Calculated properties

BSG (Si₃₀B₈O₇₂, B:Si = 4:15), one He atom, at one cell's bottleneck, in a ring of 8 Si, 2 B and 10 O atoms, centred 1.99 Å from the nearest atom of the undisturbed glass, closest contact He to O 2.23 Å by r²SCAN+rVV10 (remark: not checked against measurements; the glass is a bond-switching model) => permeation barrier (highest point on the lowest-barrier path through the glass, relative to the free gas) 0.35 eV, Ea for diffusion (highest transition state on the easiest route through the glass vs. the most stable site) 0.40 eV, zero-point energy correction to the permeation barrier 0.05 eV